Computed values

At the harmonic transition-state theory on rev-vdW-DF2 level, the reaction Si2H6* → SiH3SiH2* + H* on Si-terminated MnP-type RhSi(011) (axes b < a < c) precovered with 12.6 Si per nm² (1.58 nm² cell) (remark: this method missed its lab check on clean surfaces' barriers; the search may have missed a lower arrangement of the layer) shows a log10 of the rate constant of the forward reaction in s⁻¹ at 200 °C of 8.6, a log10 of the rate constant of the forward reaction in s⁻¹ at 300 °C of 9.1, a log10 of the rate constant of the forward reaction in s⁻¹ at 400 °C of 9.4, a common logarithm of the rate constant of the back reaction in s⁻¹ per site, at 300 °C and unit coverages of 3.1 and a log10 of the reactive uptake coefficient per gas-surface collision at T = 300 °C of -2.3.
According to harmonic transition-state theory on optB88-vdW//rev-vdW-DF2, the reaction WCl5* → WCl4* + Cl* on Si-terminated tetragonal WSi2(112) precovered with 3.2 N(CH3)2 per nm² (1.24 nm² cell) (remark: the same calculation in rev-vdW-DF2 missed its lab check on clean surfaces' barriers; only an estimate, as no saddle converged; may be too fast, as any rise to the separated fragments isn't counted) has a log10 of the rate constant of the forward reaction in s⁻¹ at 200 °C of 10.6, a log10 of the rate constant of the forward reaction in s⁻¹ at 300 °C of 10.9, a log10 of the rate constant of the forward reaction in s⁻¹ at 400 °C of 11.1 and a base-10 logarithm of the reaction probability per incident gas molecule at 300 °C, if not blocked by the layer of 0.0.
According to harmonic transition-state theory on rev-vdW-DF2, the bond-breaking step HCOOH* → COOH* + hydrogen adatom on iridium (111) with a preadsorbed CH2CHCH2 density of 2.9 nm⁻² (1.03 nm² cell) (remark: this method missed its lab check on clean surfaces' barriers) has a log10 of the rate constant of the forward reaction in s⁻¹ at 200 °C of 5.1, a log10 of the rate constant of the forward reaction in s⁻¹ at 300 °C of 6.3, a log10 of the rate constant of the forward reaction in s⁻¹ at 400 °C of 7.1 and a common logarithm of the rate constant of the back reaction in s⁻¹ per site, at 300 °C and unit coverages of 0.0.
According to harmonic transition-state theory on RPBE//rev-vdW-DF2, Al(CH3)Cl2(a) → Al(CH3)Cl(a) + Cl(a) on the Al-terminated (10-11) face of Ni2Al3 has a log10 of the rate constant of the forward reaction in s⁻¹ at 200 °C of 9.4, a log10 of the rate constant of the forward reaction in s⁻¹ at 300 °C of 10.0, a log10 of the rate constant of the forward reaction in s⁻¹ at 400 °C of 10.5, a common logarithm of the rate constant of the back reaction in s⁻¹ per site, at 300 °C and unit coverages of 10.5 and a log10 of the reactive uptake coefficient per gas-surface collision at T = 300 °C of 0.0.
According to harmonic transition-state theory on optB88-vdW//rev-vdW-DF2, HCHO* → HCO* + H* on EtCp-precovered Ru(0001) (1.9 EtCp/nm²) (1.59 nm² cell) (remark: the same calculation in rev-vdW-DF2 missed its lab check on clean surfaces' barriers) has a log10 of the rate constant of the forward reaction in s⁻¹ at 200 °C of 12.5, a log10 of the rate constant of the forward reaction in s⁻¹ at 300 °C of 12.6 and a log10 of the rate constant of the forward reaction in s⁻¹ at 400 °C of 12.8.
At the harmonic transition-state theory on optB88-vdW//rev-vdW-DF2 level, the splitting of Ni(PF3)4* into Ni(PF3)3* and PF3* on the (010) face of NiSi terminated by nickel and silicon (b the shortest axis, c the longest) (remark: the same calculation in rev-vdW-DF2 missed its lab check on barriers; the surface itself rearranges; only an estimate, as no saddle converged) shows a log10 of the rate constant of the forward reaction in s⁻¹ at 200 °C of -2.4, a log10 of the rate constant of the forward reaction in s⁻¹ at 300 °C of 0.2, a log10 of the rate constant of the forward reaction in s⁻¹ at 400 °C of 2.0, a common logarithm of the rate constant of the back reaction in s⁻¹ per site, at 300 °C and unit coverages of -11.8 and a log10 of the reactive uptake coefficient per gas-surface collision at T = 300 °C of -12.2.
According to harmonic transition-state theory on r²SCAN+rVV10//rev-vdW-DF2, the reaction AlH3(N(CH3)3)* → AlH3* + N(CH3)3* on Al/Ni-terminated NiAl(110) precovered with 3.0 Me-amd per nm² (1.64 nm² cell, Me-amd: N,N'-dimethylacetamidinate) (remark: the same calculation in rev-vdW-DF2 missed its lab check on clean surfaces' barriers; getting through the layer probably has a higher barrier; may be too fast, as any rise to the separated fragments isn't counted) has a log10 of the rate constant of the forward reaction in s⁻¹ at 200 °C of 8.8, a log10 of the rate constant of the forward reaction in s⁻¹ at 300 °C of 9.1, a log10 of the rate constant of the forward reaction in s⁻¹ at 400 °C of 9.2 and a base-10 logarithm of the reaction probability per incident gas molecule at 300 °C, if not blocked by the layer of -3.4.
According to harmonic transition-state theory on r²SCAN+rVV10//rev-vdW-DF2, the reaction Rh(cod)(Cp)* → Rh(cyclo[CCH2CH2CHCHCH2CH2CH])(Cp)* + H* on Rh(211) precovered with 11.2 H per nm² (1.78 nm² cell, cod: 1,5-cyclooctadiene) (remark: the same calculation in rev-vdW-DF2 missed its lab check on clean surfaces' barriers; an adsorbate's ring lies on the surface, and has nearly left its metal; the barrier may be too high, as the path starts above the reactants' lowest state; the slab's lower magnetic state isn't used; may be too fast, as any rise to the separated fragments isn't counted) has a log10 of the rate constant of the forward reaction in s⁻¹ at 200 °C of 4.0, a log10 of the rate constant of the forward reaction in s⁻¹ at 300 °C of 5.4 and a log10 of the rate constant of the forward reaction in s⁻¹ at 400 °C of 6.5.